Computed values

crystal & symmetry & functional & result \\
\hline
MoTc4N3 & P-6m2 & PBEsol & density 10.25 g/cm³; states at Fermi level 0.59 per eV per atom \\
orthorhombic AuSrTeF & Cmme & r2SCAN+rVV10 & density 7.72 g/cm³; energy above competing phases 48 meV/atom; cohesive energy 4.37 eV/atom \\